Ca<sub>6</sub>SSe<sub>5</sub> [C2/m] by PBEsol -> transverse elastic wave velocity in the polycrystal 3.100 km/s, elastic Debye temperature θ<sub>D</sub> 350.5 K
CaMg<sub>3</sub>AsSe<sub>2</sub>Cl [Immm] by PET-OMAD-S (machine-learned potential) -> transverse elastic wave velocity in the polycrystal 2.989 km/s, elastic Debye temperature θ<sub>D</sub> 353.4 K
VNi [P21/m] by HSE06 -> transverse elastic wave velocity in the polycrystal 3.414 km/s, elastic Debye temperature θ<sub>D</sub> 504.0 K
Sr3SSe2 [Immm] by PBEsol -> transverse elastic wave velocity in the polycrystal 2.661 km/s, elastic Debye temperature θ<sub>D</sub> 286.4 K
BaRa<sub>2</sub>PbF<sub>8</sub> [P4/mmm] by PBE0-1/3+SOC -> transverse elastic wave velocity in the polycrystal 1.906 km/s, elastic Debye temperature θ<sub>D</sub> 234.1 K
Zn<sub>3</sub>TeO<sub>2</sub> [Cmc2<sub>1</sub>] by PET-MAD-S 1.6 (machine-learned potential) -> transverse elastic wave velocity in the polycrystal 2.232 km/s, elastic Debye temperature θ<sub>D</sub> 298.3 K
Zn<sub>2</sub>SnSeS<sub>3</sub> [Cm] by PET-OMat-S (machine-learned potential) -> transverse elastic wave velocity in the polycrystal 2.298 km/s, elastic Debye temperature θ<sub>D</sub> 262.2 K
Ag<sub>2</sub>CuSnS<sub>4</sub> [Fmm2] by HSE06 -> transverse elastic wave velocity in the polycrystal 1.847 km/s, elastic Debye temperature θ<sub>D</sub> 220.2 K
NbWMo<sub>3</sub> [Cmcm] by GAM -> transverse elastic wave velocity in the polycrystal 3.592 km/s, elastic Debye temperature θ<sub>D</sub> 469.6 K
Y<sub>4</sub>GePTe<sub>2</sub> [P2/m] by HSE06 -> transverse elastic wave velocity in the polycrystal 2.899 km/s, elastic Debye temperature θ<sub>D</sub> 320.4 K
Ag2Al2STe2Se [C2] by PET-OMAD-S (machine-learned potential) -> transverse elastic wave velocity in the polycrystal 1.810 km/s, elastic Debye temperature θ<sub>D</sub> 204.5 K
Sc<sub>9</sub>Ni<sub>2</sub>Pd [Immm] by PET-OMat-S (machine-learned potential) -> transverse elastic wave velocity in the polycrystal 2.759 km/s, elastic Debye temperature θ<sub>D</sub> 334.6 K
AuBiW<sub>2</sub>O<sub>8</sub> [P-1] by HSE06 -> transverse elastic wave velocity in the polycrystal 2.201 km/s, elastic Debye temperature θ<sub>D</sub> 303.8 K
Sr<sub>2</sub>AuP [R3m] by PBEsol -> transverse elastic wave velocity in the polycrystal 1.752 km/s, elastic Debye temperature θ<sub>D</sub> 186.1 K
AgPbAsO<sub>4</sub> [P-1] by PBEsol -> transverse elastic wave velocity in the polycrystal 1.640 km/s, elastic Debye temperature θ<sub>D</sub> 219.8 K
Al<sub>4</sub>P<sub>3</sub>N [Pm-3m] by PBEsol -> transverse elastic wave velocity in the polycrystal 4.816 km/s, elastic Debye temperature θ<sub>D</sub> 656.9 K